Calculated properties

When RhCl(PF3)* → Rh(PF3)* + Cl* on Rh(111) is calculated with optB88-vdW//rev-vdW-DF2 (remark: the same calculation in rev-vdW-DF2 missed its lab check), the activation energy from the adsorbed reactant is 0.39 eV.